* LaGaOSe2 (P4/nmm): MACE-MPA-0 (machine-learned potential) E_f -1.84 eV/atom